Computed values

Formula & Space group & Functional & Result \\
\hline
Mg2RuB6 & Pbam & r²SCAN & plasma frequency 2.50 eV; v$_{F}$,rms 3.06 ×10⁵ m/s; figure of merit ρ$_{0λ}$ 24.8 ×10⁻¹⁶ Ω m²; lowest free-carrier plasma energy 1.77 eV; highest plasma frequency ω$_{p}$ in any direction 3.35 eV; product of bulk resistivity and mean free path (ρ$_{0λ}$) along the optimal axis 13.3 ×10⁻¹⁶ Ω m² \\
EuPtH$_{6}$ & R$\bar{3}$m & HSE06 & theoretical energy gap 1.53 eV \\
Cs2NbF6 & Cmcm & r²SCAN shifted to the HSE06 gap & long-wavelength refractive index 1.54; clamped-ion dielectric permittivity ε(∞) 2.36; refractive index n (λ = 589 nm) 1.55; Δn (long-wavelength limit) 0.015; double refraction for 589 nm light 0.015; threshold energy for direct absorption of 1 per micrometer 7.42 eV \\
Ti$_{2}$PdPtAl$_{2}$ & P$\bar{6}$m2 & r²SCAN & volume scaling exponent of the magnetic moment 2.70; modulus of hydrostatic compression 154 GPa \\